We ran PBEsol on Au7Hg (Fm-3m) and found that its shear modulus is 17 GPa and its Young's modulus is 49 GPa. We ran r2SCAN on Tl2B2Se7 (C2/c) and found that its shear modulus is 7 GPa and its Young's modulus is 20 GPa. We ran r2SCAN on Mg3BN3 (P63/mmc) and found that its shear modulus is 41 GPa and its Young's modulus is 110 GPa. We ran r2SCAN on Zr2SbAs (R3m) and found that its shear modulus is 63 GPa and its Young's modulus is 159 GPa.